DFT results

When Ti4GeSi7 (I212121) is calculated with r2SCAN meta-GGA, the V/N is 14.2 A^3/atom.